Q: What does HSE give for Ga2In2N3As (No. 25)?
A: The K_0 is 127 GPa.

Task: estimate the HSE12s result for Zn2La2Ba (No. 65).
Answer: K_0 18 GPa